First-principles data

Compound	Symmetry	System	experiment	Method	Remark	Result
potassium scandium sulfide (KScS2)	R-3m	at T = 300 K	-	r²SCAN	-	κ_lat 6.1 W/m-K; lattice thermal conductivity without isotope scattering 6.2 W/m-K; polycrystalline lattice thermal conductivity (100 nm grain size) 4.7 W/m-K; thermal diffusivity α (lattice only) 3.7 mm²/s; C_V/V 1.66 MJ/(m³ K); C_v-weighted anharmonic phonon linewidth as % of frequency 1.4
In7RhGeO8	F-43m	-	-	r²SCAN	-	wavenumber of the highest-lying longitudinal polar phonon 672 cm^-1
BaAsF	Cmcm	at T = 300 K	-	r2SCAN+rVV10	metallic, and in good metals electrons carry most of the heat; the lattice part leaves out scattering by electrons, so may be too high	κ_lat 3.4 W/m-K; lattice thermal conductivity without isotope scattering 3.4 W/m-K; polycrystalline lattice thermal conductivity (100 nm grain size) 2.6 W/m-K; thermal diffusivity α (lattice only) 2.0 mm²/s; C_V/V 1.67 MJ/(m³ K); C_v-weighted anharmonic phonon linewidth as % of frequency 2.4
FeSnWO6	C2/c	-	-	HSE06	-	high-frequency relative permittivity 5.33; n 2.31; birefringence magnitude 0.326; sub-gap reflectivity R 0.157; electronic polarizability α_e 14.3 Å³ per formula unit
LaPtSbO6	P312	p-type transport	-	r2SCAN + SOC	The holes are so heavy that they may hop rather than move in bands, which the calculation assumes	thermopower at 900 K for a doping level of 1e+18 cm⁻³ 853 μV K⁻¹; thermopower at 900 K for a doping level of 1e+19 cm⁻³ 655 μV K⁻¹; thermopower at 900 K for a doping level of 1e+20 cm⁻³ 456 μV K⁻¹; thermopower at 900 K for a doping level of 1e+21 cm⁻³ 255 μV K⁻¹
tetragonal double perovskite barium holmium tantalate	-	p-type transport	-	HSE06	-	thermopower at 300 K for a doping level of 1e+18 cm⁻³ 763 μV K⁻¹; thermopower at 300 K for a doping level of 1e+19 cm⁻³ 564 μV K⁻¹; thermopower at 300 K for a doping level of 1e+20 cm⁻³ 367 μV K⁻¹; thermopower at 300 K for a doping level of 1e+21 cm⁻³ 175 μV K⁻¹
Al2Ge2O7	P21/c	conduction electrons	-	HSE06 + SOC	-	thermopower at 600 K for a doping level of 1e+18 cm⁻³ -463 μV K⁻¹; thermopower at 600 K for a doping level of 1e+19 cm⁻³ -269 μV K⁻¹; thermopower at 600 K for a doping level of 1e+20 cm⁻³ -103 μV K⁻¹
NiPdGe	P4/nmm	-	-	r²SCAN	-	λ 0.12; relative contribution of the three lowest phonon branches to λ 51 %; superconducting T_c 0.00 K; anisotropic superconducting transition temperature 0.00 K; Sommerfeld constant γ including the electron-phonon factor (1 + λ) 1.3 mJ/(K² mol of formula units); total DOS at the Fermi level (both spins) 0.16 per eV per atom
cubic perovskite RbMgF3	Pm-3m	-	-	r²SCAN	-	Fröhlich α (electrons) 3.29; electron-polaron binding energy E_b 182 meV; polaron effective mass m*_p (electron) 0.97 m₀; Fröhlich coupling constant α for holes 9.48; mean polar LO phonon energy 53 meV
Ca2Ir2Cu	Immm	-	-	PBEsol + SOC	-	a-axis resistivity at 300 K 33 μΩ-cm; b-axis resistivity at 300 K 6.1 μΩ-cm; resistivity ρ_c at T = 300 K 74 μΩ-cm
zinc indium oxide (Zn2In2O5)	P63/mmc	-	Zn2In2O5 (phase not stated): refractive index 2.4 (film, approximate value)	r²SCAN	-	high-frequency relative permittivity 4.46; ionic part of the relative permittivity 9.42; n 2.11; birefringence magnitude 0.037; sub-gap reflectivity R 0.128; electronic polarizability α_e 14.8 Å³ per formula unit
titanium aluminum carbide (Ti5Al2C3)	R-3m	-	-	r²SCAN	-	upper limit of the phonon spectrum 712 cm^-1; mean phonon frequency 374 cm^-1; Debye temp. (from avg. phonon frequency) 717 K; widest phononic band gap 142 cm^-1; zero-point vibrational energy (ZPVE) 69.5 meV/atom; c_v at 298 K 0.572 J/g·K
8H-zinc sulfide	-	at T = 300 K	-	r²SCAN	-	lattice thermal conductivity along the a axis within a single 100 nm grain 10 W/m-K; lattice thermal conductivity along the b axis within a single 100 nm grain 10 W/m-K; lattice thermal conductivity along the c axis within a single 100 nm grain 6.7 W/m-K
layered lithium cobalt oxide	R-3m	p-type transport	-	HSE06 + SOC	-	max. power factor/τ (T = 300 K) 30 ×10¹⁰ W/(m K² s); max. power factor/τ (T = 600 K) 49 ×10¹⁰ W/(m K² s); max. power factor/τ (T = 900 K) 59 ×10¹⁰ W/(m K² s)
ordered Hg0.5Zn0.5S	Pmn21	-	-	r²SCAN	-	maximum squared thickness-shear coupling factor 3.5 %; maximum clamped-film piezoelectric constant e_31,f 0.51 C/m²; maximum piezoelectric energy-harvesting figure of merit (FOM) 2.0 GPa
palladium tin sulfide (PdSnS)	P213	at T = 600 K	-	r²SCAN	-	third-order force as a percentage of the second-order force for classical thermal displacements 25; percentage contribution of four-phonon processes to the scattering of heat-carrying phonons 9; Wigner coherence term as a percentage of total κ_L 2